Calculated properties

Task: estimate the SG4 result for Cu3Bi (P63/mmc, #194).
Answer: E_form 0.13 eV per atom